First-principles data

[mBEEF] trivanadium silicide in #5, Ga replacing Si, 1 in every 8 substituted: density of states within about 0.4 eV of the Fermi level = 0.885 states/eV per atom
[HSE06 hybrid DFT] TiNb2Ru4Al intermetallic in #166, neutral antisite Ti on the Nb sublattice, 32 atoms/cell: density of states within about 0.4 eV of the Fermi level = 0.259 states/eV per atom
[SCAN+rVV10] PdNiGa intermetallic in #129, Ag replacing Pd, 1 in every 8 substituted: density of states within about 0.4 eV of the Fermi level = 0.554 states/eV per atom
[r2SCAN meta-GGA] Sc4RhZnGa2 intermetallic in #166, neutral antisite Ga on the Rh sublattice, 32 atoms/cell: density of states within about 0.4 eV of the Fermi level = 0.485 states/eV per atom
[r²SCAN+D3(BJ)] ordered Hf0.6Zr0.4S1.6Te0.4 in #164, neutral antisite Zr on the Hf sublattice (site 2 of 2), 45 atoms/cell: density of states within about 0.4 eV of the Fermi level = 0.229 states/eV per atom
[GFN1-xTB (tight binding)] MoSi3C4 in #1, neutral vacancy on the C sublattice (site 1 of 4), 32 atoms/cell (remark: doubtful: the cells may differ in a second way, such as a distortion that only some of them made, so their differences needn't come from the stated change): density of states within about 0.4 eV of the Fermi level = 0.233 states/eV per atom
[N12] VMo3Ge5Si3 in #6: density of states within about 0.4 eV of the Fermi level = 0.288 states/eV per atom
[optB88-vdW] TiCu2Al intermetallic in #225, Ga replacing Al, 1 in every 8 substituted: density of states within about 0.4 eV of the Fermi level = 0.466 states/eV per atom